Calculations on a (001) slab of potassium hexabromoiridate(IV) [C2/m, monoclinic] (17.8 Å film) with r²SCAN+rVV10 yield a total magnetic moment per atom of 0.11 μ_B/atom.

With r²SCAN, we obtain for a (110) film of SrMnZrN3 (about 9 Å thick (on the ordered crystal's own axes), with Ba for the outermost Sr) (remark: doubtful) an ionization energy of 2.52 eV.

With MACE-MPA-0 (machine-learned potential), we obtain for Fe₃CoPtNi₅ [Pm, monoclinic] a mean atomic volume of 11.8 Å^3/atom.

With r²SCAN, we obtain for Y₂Pd₂Al [P4/mbm, tetragonal] a mean atomic volume of 21.1 Å^3/atom.

With r²SCAN, we obtain for the (101̄0) CoAlF₆ surface [R3̄, rhombohedral] (7.2 Å film) a total magnetic moment per atom of 0.50 μ_B/atom.

Calculations on a neutral La vacancy in BeLa3CrS7 [P63] (24-atom cell, from the pure elements) with GAM (remark: not the ground state) yield a formation enthalpy of 8.29 eV.

With HSE, we obtain for SrRhPdP₂ [I4̄m2, tetragonal] a N(E) within ~0.4 eV of E_F of 0.428 states/eV per atom.

Calculations on the point defect Va_La⁰ in La₂Cu₃AuAs₄ [P4̄m2, tetragonal] (40-atom cell) with v2-sregTM yield a N(E) within ~0.4 eV of E_F of 0.263 states/eV per atom.

With rVV10, we obtain for a 2D sheet of scandium triiodide [R3̄, rhombohedral] (2 layers) a cleavage energy of 0.29 J m⁻².

With r²SCAN, we obtain for the point defect Sr_In in Pd₃In [Pm3̄m, cubic] (1 in 8) a substitution energy E_sub of 0.48 eV.

Calculations on Cs₂PbGeSb₂ [Cm, monoclinic] with PET-MAD-S 1.6+D3(BJ) (machine-learned potential) yield a transverse acoustic velocity v_T in polycrystalline form of 1.556 km/s and a Debye temperature from elastic wave velocities of 151.4 K.

Calculations on the point defect Co_Mn in LaMnAl₃ [R3̄m, rhombohedral] (1 in 7) with HSE yield a substitution energy E_sub of -1.76 eV.

Calculations on the point defect Y_Ca in Ca₂RuIr₃Si₄ [P4̄m2, tetragonal] (1 in 8) with HSE yield a substitution energy E_sub of -1.18 eV.

With HSE, we obtain for Co₇Cu₃ [P3m1, trigonal] (remark: doubtful: the cell isn't fully relaxed) a N(E) within ~0.4 eV of E_F of 0.352 states/eV per atom, a spin polarization near the Fermi level of -35.29 % and a highest spin magnetic moment among all atomic sites of 2.167 Bohr magnetons.

With r²SCAN, we obtain for the (0001) Y₂Pd₆B surface [R3̄m, rhombohedral] (9.3 Å film) a mean nearest-neighbour distance of 2.307 angstrom, a height difference between the highest and lowest nuclei in the film of 7.201 angstrom and a shortest interatomic contact of 2.104 angstrom.

Calculations on the point defect Li_Au (11-fold site) in CoAu₂In₂ [P3m1, trigonal] (1 in 12) with GGA-PBEsol yield a N(E) within ~0.4 eV of E_F of 0.764 states/eV per atom and a highest spin magnetic moment among all atomic sites of 1.085 Bohr magnetons.